harmonic transition-state theory on rev-vdW-DF2 predicts that the decomposition of adsorbed SiF4 to adsorbed SiF3 and adsorbed F on silicon-terminated HfSi(210) (indexed with b < c < a) (remark: this method missed its lab check on barriers; DFT didn't follow the whole path) has a log10 k_f(200 °C) in s⁻¹ of 10.5, a log10 k_f(300 °C) in s⁻¹ of 10.8, a log10 k_f(400 °C) in s⁻¹ of 10.9, a log10 of the site-normalized backward rate constant in s⁻¹ at unit coverages, 300 °C of 2.0 and a base-10 logarithm of the reactive sticking coefficient at 300 °C of -1.5.